{"compound": "LiPr2(CN2)2F3", "space_group": "C2/c", "system": "neutral Li monovacancy, in the lithium-rich limit", "method": "DFT-r2SCAN", "formation energy [eV]": 4.16}